DFT results

GGA-PBEsol gives BaGa2O4 (barium gallate) (No. 227) a ν_VRH of 0.431 and a maximum phonon frequency at Γ (simulation cell) of 688.8 cm^-1. As measured, undoped SrTiO3 (perovskite, Pm-3m) has a band gap of 3.3 eV. GGA-PBEsol gives substitutional scandium on the strontium site in cubic strontium titanium trioxide (1 of 8 replaced) a computed maximum bandgap in the neighbourhood of the Fermi energy of 1.996 eV and a computed electronic gap between occupied and empty levels of 0.000 eV. r²SCAN gives the (110) face of Ba2CdP2 (No. 36) (d_slab = 12.9 Å) an average nearest-neighbor distance of 2.799 Å, a film thickness t from the outermost nuclear positions of 12.73 Å and a shortest interatomic distance d_min of 2.556 Å. r2SCAN+SOC predicts that the (11-20) surface of SnGe3 (R-3) (5.2 Å film) has a mean density of states in a window of roughly ±0.2 eV centred on EF of 0.337 states/eV per atom.